Simulation summary

Crystal  Symmetry  Theory  Remark  ΔHf [eV atom⁻¹]  experiment
AgSr2Sb  No. 166  HSE  -  -0.76  -
Ti4SiCN2  No. 25  GGA-PBEsol  -  -0.86  -
PtMo3S7Te  No. 156  r2SCAN+rVV10  -  -0.63  -
NaSr2TlCl6  R3  TPSS  doubtful: it includes the strain energy of another functional's geometry  -2.08  -
Ag4Au4Ca2SrBa  No. 12  r²SCAN  -  -0.56  -
magnesium chromate  No. 14  GAM  -  -1.71  MgCrO4 (phase not stated): formation enthalpy -321.1 kcal/mol (298 K)
As2S2Se  No. 166  r2SCAN+D3(BJ)  -  -0.09  -
Ir6ZrHf2Sc3  No. 12  r2SCAN+SOC  doubtful: it includes the strain energy of another functional's geometry  -1.04  -
NbWTi2C4  R3m  GGA-PBEsol  -  -0.63  -
GeBiF5  No. 15  GGA-PBEsol  -  -2.21  -
W2STeSe2  Cm  vdW-DF2  -  -0.38  -
NbTiSr2O6  No. 87  MACE-MPA-0 (machine-learned potential)  -  -3.12  -
TlNa2PO4  No. 44  MACE-MPA-0 (machine-learned potential)  -  -2.03  -
Cd2PbSe3  No. 44  LDA  doubtful: it includes the strain energy of another functional's geometry  -0.39  -
HfBi2PbO6  No. 146  HSE  -  -1.74  -
In4Sc3Lu  No. 139  optPBE-vdW  -  -0.40  -
AlFeGe  No. 129  GGA-PBEsol  -  -0.30  -
GaInSSe  No. 31  LDA  -  -0.54  -
Ge4S7O  No. 8  rVV10  -  -0.39  -
Ba3Se2Te  No. 164  PET-OMat-S+D3(BJ) (machine-learned potential)  -  -1.97  -
SiBiSe3  P-31m  r2SCAN+D3(BJ)  -  -0.48  -
Mo5Ta3  No. 115  HSE  doubtful: it includes the strain energy of another functional's geometry  -0.12  -
WTiMo2Te8  Pmm2  mBEEF  doubtful: it includes the strain energy of another functional's geometry  -0.29  -
Sc2Ni2Sn  Cmmm  r²SCAN  -  -0.61  -
TaAg3Se4  No. 215  r²SCAN  -  -0.49  -
CaGeP2O8  No. 12  r²SCAN  -  -2.52  -
TiZr2GeO8  No. 21  r²SCAN  -  -3.06  -
Cd2SiO4  C2/m  GGA-PBEsol  -  -1.65  -
Cu2HgTiSe4  I-42m  HSE  -  -0.62  -
AlAg4  No. 65  HSE  -  0.06  -
Ga5CoLa  No. 123  GGA-PBEsol  -  -0.46  -
AlGaScN3  No. 107  WC  doubtful: it includes the strain energy of another functional's geometry  -1.37  -